First-principles data

Ta5HfC6 in P-3m1
functional: r2SCAN
near-Fermi-level density of states (DOS, window half-width ≈ 0.4 eV): 0.285 states/eV per atom

TiMo4Te6Se4 in P3m1, no. 156
functional: r2SCAN+rVV10
remark: doubtful: the average over energy may be far from the value at the Fermi level itself, and can even change the other way
near-Fermi-level density of states (DOS, window half-width ≈ 0.4 eV): 0.499 states/eV per atom

BSCCO-2212 (Bi2Sr2CaCu2O8) in I4/mmm, no. 139, external pressure of 3 GPa
functional: AM05
near-Fermi-level density of states (DOS, window half-width ≈ 0.4 eV): 0.167 states/eV per atom

CdPbS2 in P4/mmm, no. 123
functional: WC
near-Fermi-level density of states (DOS, window half-width ≈ 0.4 eV): 0.301 states/eV per atom

TaNb3S7Te in Cm, no. 8
functional: PBEsol
near-Fermi-level density of states (DOS, window half-width ≈ 0.4 eV): 0.637 states/eV per atom

W4GaS8 in F-43m, no. 216
functional: r2SCAN+rVV10
remark: doubtful: the average over energy may be far from the value at the Fermi level itself, and can even change the other way
near-Fermi-level density of states (DOS, window half-width ≈ 0.4 eV): 0.374 states/eV per atom

TiV2NbO8 in Pm, +1% biaxial strain in the (010) plane
functional: PBE
near-Fermi-level density of states (DOS, window half-width ≈ 0.4 eV): 0.326 states/eV per atom
spin polarization near EF: 87.05 %
highest spin magnetic moment among all atomic sites: 1.483 Bohr magnetons

YGa3 in Pm-3m
functional: r2SCAN
near-Fermi-level density of states (DOS, window half-width ≈ 0.4 eV): 0.348 states/eV per atom